Simulation summary

Calculations on hafnium metal(10-10) surface (P63/mmc) (terminated by Hf over 2 Hf) with r2SCAN meta-GGA yield an outward displacement of the outermost Hf atoms relative to the slab centre of -0.07 Å. Calculations on GdBiO4(021) surface (C2/c) (terminated by a half-occupied layer of O over O, a half-occupied layer of O and O) with r2SCAN meta-GGA yield an outward displacement of the outermost O atoms relative to the slab centre of -1.10 Å. Calculations on the (001) surface of La5Si3N9 (Cmce) (ending in half a plane of La2N4 over Si) with r2SCAN meta-GGA yield an outward displacement of the outermost La atoms relative to the slab centre of 0.30 Å. Calculations on DyCr2Si2(001) surface (I4/mmm) (terminated by a half-occupied layer of Dy over Si) with r2SCAN meta-GGA yield an outward displacement of the outermost Dy atoms relative to the slab centre of -0.26 Å.